Computed values

compound, space group, system, theory, remark, result
fluorite UO2, -, "neutral interstitial O, supercell of 24 atoms", PBEsol+U+SOC, -, net magnetic moment of the simulation cell (spin only) 9.059 Bohr magnetons; largest local spin magnetic moment μ_spin 1.591 Bohr magnetons; largest magnitude of the atomic orbital moment μ_L 2.977 Bohr magnetons
(001)-oriented Ta8Au surface, "I4/mmm, #139", 6.8 Å thick, DFT-HSE06, doubtful: it includes the strain energy of another functional's geometry, E_surf 2.94 J/m^2
Ca2Zn2As3, P-1, "neutral As-on-Ca antisite (10-fold site), 28-atom cell, from the pure elements", DFT-PBEsol, -, formation enthalpy 3.91 eV
CoNb3S6, "P6322, #182", "Sn on the Nb site (site 1 of 2), 1-in-12 replacement", DFT-r2SCAN, "doubtful: a missing or small moment may come from starting with too little spin, or none", unit-cell parameter a 5.800 Å; c 11.72 Å
Ni2CuIn, "I-4m2, #119", "neutral Cu monovacancy, supercell of 32 atoms", DFT-PBEsol, -, electronic density of states near the Fermi level (within about 0.4 eV) 0.826 states/eV per atom
(100)-oriented IrCuZnGa surface, "I-4m2, #119", 5.7 Å thick, r2SCAN+SOC, -, E_surf 1.63 J/m^2
(100)-oriented Zr2Co2Al surface, "Immm, #71", 8.0 Å thick, DFT-HSE06, -, electron work function 4.35 eV
Ag2SnSe2Te, "Cm, #8", "As on the Te site, 1-in-6 replacement", DFT-PBEsol, -, substitutional energy 0.49 eV